## Sr2TiRuO6 [P4/mmm]
r2SCAN results
total magnetic moment per atom: 0.20 μB per atom

## Pb3GeSSe2Te, two-dimensional structure, uniaxial Δa/a0 = +0.75%, with a the shortest lattice vector
HSEsol results
remark: doubtful
conduction band minimum below the vacuum level: 3.54 eV

## Tl3Ga3S2Se4, sheet
PBE+D4 results
remark: doubtful: it includes the strain energy of another functional's geometry
formation enthalpy: -0.30 eV per atom

## W2Mo2S5Se3 [No. 156], (0001) biaxial strain, ε = +1.2%
GFN1-xTB (tight binding) results
remark: doubtful: it relaxed to a cell whose proportions differ from the given one's by over 8%; without LO-TO splitting
highest optical phonon frequency at Γ: 431 cm^-1